magnesium lithium tin sulfide MgLi2SnS4 [P-42m] / HSE06 hybrid DFT / calculated band gap 2.99 eV
cobalt aluminum silicide Co3Al2Si [P-3m1] / r2SCAN meta-GGA / volume 11.1 Å³ per atom
potassium lanthanum hafnium oxide KLaHf2O6 [Amm2], initial space group Amm2 / r2SCAN meta-GGA / volume 13.7 Å³ per atom
Rb3KCd2Pb2 [Pm] / r2SCAN meta-GGA (remark: doubtful: the gap is so narrow that the bands may be inverted) / mean electron effective mass 0.63 electron masses
HfAu5 [Cmmm] / PET-OMat-S (machine-learned potential) / bulk modulus 136 GPa
AgAlSe2O8 [C2/m] / r2SCAN meta-GGA / volume 12.9 Å³ per atom
Sc2Si4O11 [P-1] / GW (G₀W₀@HSE06) / calculated band gap 7.70 eV
lithium zinc gallium oxide LiZn2GaO4 [I-42m] / GGA-PBEsol / hole mass (harmonic mean over directions) 0.770 m_e / shear modulus (Hill average) 42.52 GPa / Young's modulus (Hill average) 113.8 GPa / elastic constant C11 141.5 GPa / elastic constant C12 97.35 GPa
intermetallic V3Fe4 [I4/mmm], under biaxial strain of +2% in the (001) plane, other dimensions fixed / GGA-PBEsol (remark: doubtful) / calculated band gap 0.00 eV
intermetallic RuNi2Al3 [P-3m1], -0.75% (11-20) biaxial strain / r2SCAN meta-GGA / strain normal to the (11-20) plane 0.560 %
barium nickel oxide BaNiO2 [P3121], 120-degree spin ordering / HSE06 hybrid DFT / net magnetic moment 0.00 μB per atom
sodium titanium tantalum oxide NaTiTa2O6 [Fm-3m] / MACE-MPA-0 (machine-learned potential) / longitudinal speed of sound in a polycrystal 6.342 km/s / transverse speed of sound in a polycrystal 3.020 km/s / elastic Debye temperature 433.7 K